DFT results

At the HSE06 on r2SCAN geometries level, an In atom (bonded to 6 O; to 5 O without the defect; 2.35 Å from the defect) at an O vacancy (charge +2; the missing O was bonded to 1 In and 2 Ga; nearest metals Ga at 1.7 Å, In at 2.3 Å, Ga at 2.9 Å, Ga at 3.0 Å and In at 3.5 Å) in a-InGaZnO (In:Ga:Zn = 3:2:1) (remark: such values missed their lab check, which had only other elements; a learned potential made the glass) shows a QCC C_Q for In-115 of -146 MHz. According to LAK on r2SCAN geometries, an In atom (bonded to 5 O and 1 H; to 5 O without the defect; 1.99 Å from the defect) at an O vacancy holding one H (charge -1; as H on metal; the missing O was bonded to 3 In and 1 Zn; nearest metals In at 2.1 Å, In at 2.1 Å, Zn at 2.2 Å, In at 2.6 Å and Zn at 3.7 Å) in a-InGaZnO (In:Ga:Zn = 10:1:1) (remark: such values missed their lab check, which had only other elements; a learned potential made the glass; it may ionize in a larger cell; metals trap two of the electrons, and in HSE06 such forms are almost never as stable as charge +1) has a QCC C_Q for In-115 of -301 MHz. According to r²SCAN, an In atom (bonded to 6 O; 3.73 Å from the defect) at an O vacancy with one H 2.5 Å away (charge -1; as H on metal; the missing O was bonded to 1 In and 3 Zn; the metals nearest to the vacant site are In at 1.6 Å, Zn at 1.8 Å, Zn at 1.8 Å, Zn at 2.1 Å and In at 3.4 Å) in amorphous In-Zn mixed oxide with a molar In-to-Zn ratio of 1:2 (remark: such values missed their lab check, which had only other elements; a learned potential made the glass; it may ionize in a larger cell; metals trap two of the electrons, and in HSE06 such forms are almost never as stable as charge +1) has a QCC C_Q for In-115 of -141 MHz and an electric-field-gradient (EFG) asymmetry η of 0.79. At the r²SCAN level, an In atom (bonded to 6 O; 3.71 Å from the defect) (the higher in coupling of 2 such) at an O vacancy holding one H (charge -1; as H on metal; the missing O was bonded to 2 In, 1 Ga and 1 Zn; nearest metals Zn at 2.0 Å, Ga at 2.1 Å, In at 2.3 Å, In at 2.5 Å and In at 3.2 Å) in a-InGaZnO (In:Ga:Zn = 3:1:1) (remark: such values missed their lab check, which had only other elements; a learned potential made the glass; it may ionize in a larger cell; metals trap two of the electrons, and in HSE06 such forms are almost never as stable as charge +1) shows a QCC C_Q for In-115 of 212 MHz and an electric-field-gradient (EFG) asymmetry η of 0.10.